According to HSE, NdSeS [Immm] (remark: 4f levels left out) has a calculated band gap of 1.64 eV. At the r²SCAN level, SnPtSc [Pnma] shows a magnetic moment of 0.00 μB per atom. When SrMnO3 (Pm-3m) is measured, the ordered moment is 2.6 μB (cubic, for Mn, 77 K). At the r²SCAN level, cubic strontium manganite shows a largest atomic moment of 2.39 μB, a magnetisation of 0.00 T and a lead of parallel spins over the best other order of -107 meV per magnetic atom. According to r2SCAN+rVV10, KInSnS4 [P21/m] has a calculated least direct gap of 1.69 eV. At the r²SCAN level, Os2ThB2 [I4/mmm] shows a density of 13.70 g/cm³, an energy above competing phases of 127 meV/atom, a cohesive energy of 7.36 eV/atom and a states at Fermi level of 0.37 per eV per atom. At the r2SCAN+rVV10 level, Tl3CsTe4 [I422] shows a calculated band gap of 0.79 eV. According to PBEsol+DMFT at 600 K with a fixed double counting, paramagnetic, Mn2ZrSi2 [I4/mmm] (double counting: fixed, kelvin: 600) has a paramagnet's gap by DMFT of 0.0 eV, a paramagnet's largest lasting local moment along one axis by DMFT of 2.0 μB and a largest instantaneous local moment along one axis by DMFT of 2.63 μB. At the GGA-PBEsol level, Fe2RbAs2 [I4/mmm] (remark: the magnetic order is undecided) shows a largest atomic moment of 0.84 μB, a magnetisation of 0.00 T, a size of the spin polarisation at Fermi level of 0.0 % and a lead of parallel spins over the best other order of -1 meV per magnetic atom. According to r²SCAN, InNa5O4 [P-42m] has a density of 2.97 g/cm³ and a cohesive energy of 3.34 eV/atom. According to r2SCAN+rVV10, MoCuRbS4 [I-4] has a volume of 24.6 Å³ per atom. According to r2SCAN+rVV10, AlZnKAs2 [P3m1] has a density of 3.99 g/cm³, an energy above competing phases of -17 meV/atom and a cohesive energy of 3.11 eV/atom. At the GGA-PBE level, Zr2CH [Fd-3m] shows a density of 6.36 g/cm³, an energy above competing phases of 57 meV/atom, a cohesive energy of 6.32 eV/atom and a states at Fermi level of 0.41 per eV per atom. According to r2SCAN+U, CrNa2H2F8 [C2/m] has a density of 2.97 g/cm³ and an energy above competing phases of -22 meV/atom. According to G0W0 from r2SCAN, La2BrCl2 [C2/m] (start: r²SCAN) has a least direct gap by G0W0 from r2SCAN of 1.09 eV and an excess of the least direct gap over the band gap by G0W0 from r2SCAN of 0.17 eV. According to GGA-PBEsol, K3ON3 [P4/mbm] (compare: mixture) has a volume in PBEsol of 20.60 Å³ per atom and a formation energy in PBEsol of -0.559 eV per atom. According to r²SCAN, TlPd2Hf2 [P4/mbm] has a volume of 19.2 Å³ per atom.